Simulation summary

GdYN2 [P4/mmm]; PET-OMat-S (machine-learned potential); minimum optical phonon frequency ω_min at the Γ point (imaginary modes negative): 118.5 1/cm
LaScH4 [R-3m, #166]; PET-OMat-S (machine-learned potential); minimum optical phonon frequency ω_min at the Γ point (imaginary modes negative): 117.7 1/cm
Al4As3Sb [R3m, #160]; DFT-PBE; minimum optical phonon frequency ω_min at the Γ point (imaginary modes negative): 48.17 1/cm
Al2AsSb [Cm, #8]; PET-OMat-S (machine-learned potential); minimum optical phonon frequency ω_min at the Γ point (imaginary modes negative): 51.29 1/cm
Li4SrN2 [I41/amd, #141]; WC; minimum optical phonon frequency ω_min at the Γ point (imaginary modes negative): 72.22 1/cm
IrCo2Ni [P21/m, #11]; PET-OMat-S (machine-learned potential); minimum optical phonon frequency ω_min at the Γ point (imaginary modes negative): 93.56 1/cm
ZrTi2N3 [Immm, #71]; MACE-MPA-0 (machine-learned potential); minimum optical phonon frequency ω_min at the Γ point (imaginary modes negative): 138.4 1/cm
LuCoMnSi2 [I-4m2, #119]; DFT-PBE; minimum optical phonon frequency ω_min at the Γ point (imaginary modes negative): 121.1 1/cm
MoNi [P4/nmm]; EAM (force field) (remark: doubtful: it relaxed to a cell whose proportions differ from the given one's by over 8%); minimum optical phonon frequency ω_min at the Γ point (imaginary modes negative): 147.1 1/cm
InGaSe2 [R3m, #160]; DFT (LDA); minimum optical phonon frequency ω_min at the Γ point (imaginary modes negative): 45.92 1/cm
NaAlSSe [R3m, #160]; PET-OMAD-S (machine-learned potential); minimum optical phonon frequency ω_min at the Γ point (imaginary modes negative): 121.9 1/cm
GaAl4P5 [Imm2]; DFT-PBEsol; minimum optical phonon frequency ω_min at the Γ point (imaginary modes negative): 87.32 1/cm; ε_∞ (isotropic average): 8.743; isotropically averaged refractive index n(λ → ∞): 2.957
FePtNi [P3m1, #156]; PET-OMat-S (machine-learned potential); minimum optical phonon frequency ω_min at the Γ point (imaginary modes negative): 85.11 1/cm
Co3Al8 [C2/m, #12]; SevenNet-0 (machine-learned potential); minimum optical phonon frequency ω_min at the Γ point (imaginary modes negative): 87.16 1/cm
W3GeSi5 [Fmm2, #42]; PET-OMat-S (machine-learned potential); minimum optical phonon frequency ω_min at the Γ point (imaginary modes negative): 122.0 1/cm
ScInN2 [Pmmn, #59]; DFT-PBE; minimum optical phonon frequency ω_min at the Γ point (imaginary modes negative): 106.7 1/cm; ε_∞ (isotropic average): 9.441; isotropically averaged refractive index n(λ → ∞): 3.073